Simulation summary

cubic BN (110) surface, t_film = 9.0 Å by GGA-PBE => ionization potential (IP) 6.66 eV
In3Al2As5 (space group Imm2), (100) surface, 4.2 Å film by LDA => ionization potential (IP) 5.52 eV
Ba2S3 (110) surface (space group I4_1md), t_film = 4.3 Å by GGA-PBE => ionization potential (IP) 4.26 eV
ordered InAs0.5Sb0.5 (11-20) surface (space group P3m1), t_film = 4.5 Å by GGA-PBE => ionization potential (IP) 5.13 eV
YTaO4 (100) surface (space group I-4m2), t_film = 8.0 Å by GGA-PBEsol => ionization potential (IP) 6.63 eV
Al2CTe (11-20) surface (space group R3m), t_film = 7.2 Å by WC => ionization potential (IP) 4.57 eV
tetragonal gamma-LiAlO2 (001) surface, t_film = 4.7 Å by revPBE+D3(BJ) => ionization potential (IP) 5.99 eV
Ga2Al3As4Sb (11-20) surface (space group R3m), t_film = 8.3 Å by LDA => ionization potential (IP) 5.27 eV
Ge (311) surface, 5.2 Å slab, dangling bonds saturated with H by GGA-PBEsol => ionization potential (IP) 5.07 eV
K2RhF6, (10-10) film, film thickness ~10 Å by r²SCAN => ionization potential (IP) 5.74 eV
α-MgCl2 (space group R-3m), sheet, 3-layer stack by r²SCAN+D4 => ionization potential (IP) 8.49 eV
InGa2PAs2 (11-20) surface (space group P3m1), t_film = 8.1 Å by GGA-PBEsol => ionization potential (IP) 5.08 eV